First-principles data

magnesium zinc cadmium oxide (MgZnCd2O4) [Cmc2_1, orthorhombic]
functional: DFT (PBEsol)
conduction-band effective mass: 0.13 m_e

potassium silver bromide (KAgBr2) [P-3m1, trigonal], (10-10) slab, 14.7 Å thick
functional: PBE+D3
EA: 3.34 eV

NbSiAs [P4/nmm, tetragonal], Zr_{Nb}, 1-in-8 replacement
functional: DFT (PBEsol)
ΔE_sub: -0.47 eV

beta-Ge3N4
functional: mBJ
computed largest eigenvalue gap in the neighborhood of the Fermi level: 3.620 eV
computed energy separation between the highest filled and lowest empty states: 3.620 eV

ferrite (Fe), (0 0 1) slab, 4.2 Å thick
functional: PET-OMat-S (machine-learned potential)
surface energy per unit area: 2.62 J/m2
experiment: Fe (Im-3m): mean surface energy = 2.1 J/m² (generally measured just below the melting point)

Al2PAs [Pm, monoclinic], V_{P}^× (site 1 of 3), 24-atom supercell, referenced to the pure elements
functional: DFT (PBE)
formation energy: 4.02 eV

β-WP2(0 1 0), 16.8 Å thick
functional: PET-MAD-S 1.6 (machine-learned potential)
surface energy per unit area: 1.32 J/m2

indium gold oxide (InAu3O2) [Pmma, orthorhombic]
functional: DFT (PBE)
length of lattice vector a: 7.659 Å
unit-cell parameter b: 6.240 Å
lattice parameter c: 5.057 Å
D_calc: 10.14 g/cm3
nearest-neighbor distance averaged over all atoms: 2.115 Å
avg. distance from Au to its 2 NNs: 2.069 Å

zinc cadmium oxide (ZnCdO2) [P-4m2, tetragonal]
functional: DFT (PBEsol)
elastic Debye temperature θD: 279.6 K

V12SnGeSi2 [Fm-3, cubic]
functional: r2SCAN meta-GGA
remark: doubtful
density of electronic states g(E) within roughly 0.4 eV on either side of the Fermi level: 1.049 states/eV per atom

potassium tungsten oxide (K2WO4) [P-1, triclinic], Nb_{W}, 1-in-4 replacement
functional: revTPSS
total spin magnetic moment of the cell: 1 Bohr magnetons
highest spin moment of any atom: 0.568 Bohr magnetons

TaMoS4 [C2/m], sheet, 1 layer
functional: PBE+D3(BJ)
cleaving energy: 0.55 J/m2